DFT results

h-ZrRuP in P-62m by DFT (r2SCAN) -> volume 15.2 Å³ per atom
zinc blende BP, (110) surface by band alignment in G0W0 (on r2SCAN's bands) -> ionisation energy by G0W0 6.46 eV, electron affinity by G0W0 at the most stable face 4.31 eV
CsNi8Cu12Te4 in P4/mmm by r2SCAN+rVV10 -> shear modulus 26 GPa, Young's modulus 67 GPa
Ag2CuSbS4 in I-42m, (101) surface by DFT (r2SCAN) -> ionization energy 5.50 eV
Y3Bi2Se in P-3m1 by r2SCAN+rVV10 -> formation energy -1.42 eV per atom
W4CoIr3 in Pmm2, compare: mixture by BEEF-vdW -> formation energy in BEEF-vdW -0.179 eV per atom, spread of the formation energy over BEEF-vdW's ensemble 0.053 eV per atom, spread of the energy above the mixture of its competing phases 16 meV per atom, share of the ensemble in which it lies below the mixture of its competing phases 1 %
WRu in P-3m1 by DFT (r2SCAN) -> density 15.95 g/cm³, energy above competing phases 208 meV/atom, cohesive energy 6.96 eV/atom, states at Fermi level 0.73 per eV per atom
LiMg2InF8 in P2/c by DFT (r2SCAN) -> shear modulus 44 GPa, Young's modulus 112 GPa